First-principles data

At the HSE level, C2H3CuO2 [P21/m] shows a computed smallest direct gap of 3.24 eV and a computed energy gap including spin-orbit interaction of 2.77 eV. According to r2SCAN+rVV10, C3H5N2O4PZn [P21/c] has a formation energy from the elements of -0.92 eV per atom. According to r2SCAN+rVV10, AuGe3Te4 [Imm2] has a volume per atom of 25.2 Å^3/atom. At the r²SCAN level, Pa3Cs2O8 [C2/m] shows a modulus of the Pa atomic spin moment with SO coupling of 0.21 μB and a total spin moment (SOC included) of 0.85 μB per formula unit.